clean Si(001)-2×1, reaction Pb (adatom) + Si (top layer) → Pb (top layer) + Si (adatom) (an adatom's exchange into the top layer), 2.36 nm² cell; r2SCAN+rVV10 (remark: not checked against measurements); ΔrE: 0.33 eV
the reaction SiH2N(C(CH3)(NCH3))(CH3)* → Me-amd* + SiH2* on Si-terminated NiSi2(111), Me-amd: N,N'-dimethylacetamidinate; r2SCAN+rVV10//rev-vdW-DF2 (remark: not checked against measurements); reaction energy with each species adsorbed separately: 0.06 eV
CH₃CH₂CH₂* → CH₃CHCH₂* + H* on Mo(321); r2SCAN+rVV10//rev-vdW-DF2 (remark: not checked against measurements); reaction energy with each species adsorbed separately: -0.48 eV
clean (001) surface of C54-type TiSi₂, reaction HfCl4 → HfCl3* + Cl* at a full inhibitor layer of aniline (bound by aniline → C6H6N* + H*; 4.5 per nm²), less one molecule per cell,, A = 1.57 nm² per cell; rev-vdW-DF2//r2SCAN+rVV10 (remark: not checked against measurements; the inhibitors move aside, over an unknown barrier; the slab has a lower form); energy of the adsorbed products relative to the separated reactants: -0.44 eV
CH₂CHC(O)CHCHCHC* → CH₂CHC(O)CHCCHC* + H* on Rh(111); RPBE//rev-vdW-DF2 (remark: not checked against measurements); reaction energy with each species adsorbed separately: 0.13 eV
elementary step Ti(CH₂)Cl₃* → TiCl₃* + CH₂* on Al-terminated γ-phase TiAl(110); rev-vdW-DF2 (remark: this method puts whole depositions too far uphill); reaction energy with each species adsorbed separately: -0.27 eV
amorphous SiO₂ with 4.1 OH/nm², reaction [C4H9O3P]H* + HfI4 → [C4H9O3P]HfI3* + HI at a full inhibitor layer of butylphosphonic acid (bound by BuPO3H2 + OH* → PC4H10O3* + H2O; 3.4 per nm²), less one molecule per cell,, A = 1.45 nm² per cell; r2SCAN+rVV10 (remark: not checked against measurements; a chelated product may be lower; one patch of a glass that a learned potential made; the slab has a lower form); ΔE, separated reactants → separated products: -1.05 eV
Nb(110) with its terrace covered by 3.3 F per nm², etch step *NbF4 + *F → NbF5(g) (the Nb is an adatom, and takes F from the terrace), surface area of 1.23 nm² per cell; r2SCAN+rVV10 (remark: not checked against measurements); reaction energy to the separated products: 4.10 eV; ΔE_rxn (to adsorbed products): 0.66 eV; energy change on desorption of the gaseous product: 3.43 eV
the reaction SiH3Cl* → SiH2Cl* + H* on Si-terminated CoSi2(111) precovered with 5.4 SiCl per nm², 1.12 nm² cell; RPBE//rev-vdW-DF2 (remark: not checked against measurements); reaction energy with each species adsorbed separately: -0.24 eV
H transfer from adsorbed CpH to the Al/Sc-terminated Al₃Sc(111) surface to form adsorbed Cp; optB88-vdW//rev-vdW-DF2 (remark: not checked against measurements); reaction energy with each species adsorbed separately: -0.89 eV
formation of H* and Si* from SiH* on a CoSi(100) slab whose termination exposes both Co and Si atoms; RPBE//rev-vdW-DF2 (remark: not checked against measurements); reaction energy with each species adsorbed separately: -0.05 eV
β-Si₃N₄(0001) (surface groups per nm²: 6.0 Si-H, 6.0 NH), reaction aniline → NHPh* + H* (by N-H scission, opening one of the surface's Si-N bonds), A = 1.50 nm² per cell; optB88-vdW//r2SCAN+rVV10 (remark: not checked against measurements); energy of the adsorbed products relative to the separated reactants: 1.02 eV
amorphous Al₂O₃ with 7.2 OH/nm², reaction FC6H4NH2* → FC6H4NH2 at a full inhibitor layer of FC6H4NH2 (bound by FC6H4NH2 + OH* → C6H5NF* + H2O; 3.6 per nm²), A = 1.11 nm² per cell; HSE06-D3(BJ)//r2SCAN+rVV10 (remark: r2SCAN+rVV10 missed its lab check on layers' densities and losses; one patch of a glass that a learned potential made; the slab has a lower form); reaction energy to the separated products: 1.52 eV
fivefold site of GaF₃(011̄2), ligand transfer F* + SiHCl(CH3)2 → Cl* + SiHF(CH3)2, which hands Cl to a top Ga atom (originally bonded to 5 F), surface area of 2.01 nm² per cell; ωB97M-V//r2SCAN+rVV10 (remark: not checked against measurements; the ligand ends on another atom); E_rxn, isolated reactants to isolated products: -0.64 eV; energy change on desorption of the gaseous product: 0.76 eV
amorphous SiO2 with one OH group to six Si (modelled as Si36O75H6), reaction Si-OH + NH3 → Si-NH2 + H2O of one molecule with one Si-OH bond, lowest found in a search over such bonds; PBE0-D3(BJ) on r2SCAN+rVV10 geometries (remark: the same calculation in r2SCAN+rVV10 missed its lab check on reaction energies; the glass is a bond-switching model); energy of reaction (referenced to the free gas and pristine glass, with the byproduct desorbed to the gas phase, negative when favorable): 0.32 eV
amorphous HfO₂ with 6.7 OH/nm², reaction Hf(NMe2)4 → HfC8H24N4(H)* (in which the surface's O-H bond parts, with what it took from the surface in brackets; Hf(NMe2)4 = tetrakis(dimethylamido)hafnium) at a full inhibitor layer of chlorotrimethylsilane (bound by SiMe3Cl + H* → SiC3H9* + HCl; 2.5 per nm²), A = 1.19 nm² per cell; ωB97M-V//r2SCAN+rVV10 (remark: not checked against measurements; a product has no bond to the surface, and might desorb; one patch of a glass that a learned potential made); energy of the adsorbed products relative to the separated reactants: -0.92 eV
bare copper(111), reaction HfCpCl3 → HfCl3* + C5H5* (HfCpCl3 = trichloro(cyclopentadienyl)hafnium) at a full inhibitor layer of acetylacetone (enol) (bound by Hacac → C5H7O2* + ½ H2; 2.7 per nm²), A = 1.48 nm² per cell; r2SCAN+rVV10 (remark: not checked against measurements; includes a rearrangement of the surface; the inhibitors move aside, over an unknown barrier); energy of the adsorbed products relative to the separated reactants: -1.51 eV
conversion of the ring species cyclo[C(CHC)CHCHCHCH]* to cyclo[C(CHC)CCHCHCH]* with release of H* onto Ru(0001); rev-vdW-DF2 (remark: not checked against measurements); reaction energy with each species adsorbed separately: 0.57 eV
reaction Mo(N(CH3)2)2(NH2)* + H* → Mo(N(CH3)2)(NH2)* + HN(CH3)2* on Mo/N-terminated β-Mo2N(001); optB88-vdW//rev-vdW-DF2 (remark: this method puts whole depositions too far uphill); reaction energy with each species adsorbed separately: -0.10 eV
elementary step CHC(O)O* + * → CO₂* + CH* on Ir(111); rev-vdW-DF2 (remark: not checked against measurements); reaction energy with each species adsorbed separately: -0.68 eV
wurtzite-type CoO(0001) surface with a bridging OH coverage of 5.7 nm⁻² (model of the native oxide of Co), reaction MoCl5 → MoCl4* + Cl* at a full inhibitor layer of butanethiol (bound by BuSH + OH* → C4H9S* + H2O; 5.7 per nm²), A = 1.40 nm² per cell; optB88-vdW//r2SCAN+rVV10 (remark: not checked against measurements; a surface atom is drawn up, over an unknown barrier; other bonds change too; this method nearly closes the oxide's gap); energy of the adsorbed products relative to the separated reactants: -0.49 eV
the reaction RuCl4* → RuCl3* + Cl* on Al-terminated RuAl(100); rev-vdW-DF2 (remark: this method puts whole depositions too far uphill; a bond is so stretched that an adsorbate may be little more than its pieces); reaction energy with each species adsorbed separately: -0.22 eV
H-covered GaN(0001), with one Mg atom in the nearest like top site that isn't bonded to the site, reaction H* + H* → H2(g) (recombinative desorption) at two neighbouring top atoms (Ga-H and Ga-H), θ_H = 0.75 ML, cell area 1.05 nm²; HSE06-D3(BJ)//r2SCAN+rVV10 (remark: not checked against measurements; other bonds change too; the surface rearranged as it relaxed); reaction energy to the separated products: 0.28 eV; reaction energy with products still adsorbed: 0.06 eV; ΔE_des of the gaseous product: 0.23 eV
clean TiN(100), reaction Ru(EtCp)2 → C14H17Ru* + H* (by C-H scission, on the surface's metal atoms; Ru(EtCp)2 = bis(ethylcyclopentadienyl)ruthenium) at a full inhibitor layer of 1,3-dimethylimidazol-2-ylidene (bound by IMe → C5H7N2* + ½ H2; 3.4 per nm²), A = 1.78 nm² per cell; optB88-vdW//r2SCAN+rVV10 (remark: not checked against measurements; other bonds change too); energy of the adsorbed products relative to the separated reactants: 0.20 eV